With DFT-PBE, we obtain for a slab cut parallel to the (001) plane of FeB (thickness ≈ 8 Å, Mn substituted for the outermost Fe) a DOS within ~0.2 eV of E_F of 0.560 states/eV per atom, a degree of spin polarisation around E_F of -30.36 % and a largest single-site spin moment (m_max) of 3.013 μB.
With DFT-PBEsol, we obtain for the (11-20) TaNbC2 surface (R-3m, no. 166) (9.4 Å slab) (remark: doubtful) a DOS within ~0.2 eV of E_F of 0.388 states/eV per atom.
Calculations on hcp Mg (P63/mmc, no. 194) with PBE+D3(BJ) yield a DOS within ~0.2 eV of E_F of 0.418 states/eV per atom.
With optB88-vdW, we obtain for the (11-20) CoAg surface (P-6m2, no. 187) (9.2 Å slab) a DOS within ~0.2 eV of E_F of 1.160 states/eV per atom, a degree of spin polarisation around E_F of -65.65 % and a largest single-site spin moment (m_max) of 1.704 μB.
Calculations on the (010) TiSi surface (Cmmm, no. 65) (6.3 Å slab) with WC yield a DOS within ~0.2 eV of E_F of 0.768 states/eV per atom.
Calculations on CoNiSi2 (Pmm2, no. 25) with DFT-PBEsol yield a DOS within ~0.2 eV of E_F of 0.398 states/eV per atom, a Fermi velocity averaged over the Fermi surface of 3.728 10⁵ m/s, a degree of spin polarisation around E_F of -22.13 % and a largest single-site spin moment (m_max) of 0.282 μB.
Calculations on MoSiC2 (R3m, no. 160) with RPBE yield a DOS within ~0.2 eV of E_F of 0.398 states/eV per atom and a Fermi velocity averaged over the Fermi surface of 3.013 10⁵ m/s.
With DFT-PBE, we obtain for a slab cut parallel to the (001) plane of TiRuGe (approximately 12 Å thick, indexed in the ordered unit cell, with Ta on the outermost Ti sites) a DOS within ~0.2 eV of E_F of 0.601 states/eV per atom.
With DFT-PBEsol, we obtain for the (010) TaW2Ge2Si4 surface (Cm, no. 8) (9.2 Å slab) a DOS within ~0.2 eV of E_F of 0.663 states/eV per atom.
Calculations on the (100) facet of lautite (CuAsS) (16.8 Å slab) with DFT (LDA) (remark: doubtful) yield a DOS within ~0.2 eV of E_F of 0.062 states/eV per atom.
Calculations on Ca2P (R-3m, no. 166) with DFT (r2SCAN) yield a DOS within ~0.2 eV of E_F of 0.505 states/eV per atom and a Fermi velocity averaged over the Fermi surface of 3.521 10⁵ m/s.
Calculations on the (110) rocksalt TiN surface (Fm-3m, no. 225) (8.9 Å slab) with DFT (r2SCAN) yield a DOS within ~0.2 eV of E_F of 0.378 states/eV per atom.